Calculated properties

| Formula | Symmetry | System | Method | Remark | Surface energy [J/m2] |
|---|---|---|---|---|---|
| monoclinic Ti₄Mo₃(010) surface | Cm | 7.9-Å-thick slab | r2SCAN+SOC | doubtful: it includes the strain energy of another functional's geometry | 2.5 |
| tetragonal Y₃Ge₂(101) surface | P4/mbm | 7.3-Å-thick slab | AM05 | doubtful: it includes the strain energy of another functional's geometry | 1.6 |
| anticotunnite Li₂S(010) surface | - | 5.6-Å-thick slab | SevenNet-0+D3(BJ) (machine-learned potential) | - | 0.9 |
| monoclinic TlHfS₂F(100) surface | P2₁/m | 15.0-Å-thick slab | SevenNet-0 (machine-learned potential) | - | 0.1 |
| tetragonal Sc₄Pd₅Ag(110) surface | P4/mmm | 7.0-Å-thick slab | PBEsol | - | 1.3 |
| monoclinic HfZr₅N₅(100) surface | C2/m | 14.5-Å-thick slab | r2SCAN | - | 2.9 |
| Mg2PdGa3 | P63/mmc | (10-10) surface, 9.0 Å film | PBEsol | - | 0.8 |
| tetragonal Ti₄AuZn(110) surface | P4/mmm | 4.2-Å-thick slab | BLYP | doubtful: it includes the strain energy of another functional's geometry | 1.5 |